HSE06 hybrid DFT predicts that triclinic C₁₁H₁₁NO₄S in P1̄, #2 has a theoretical smallest valence-to-conduction band separation at the same k-point of 3.31 eV and a theoretical fundamental gap including spin–orbit effects of 3.27 eV.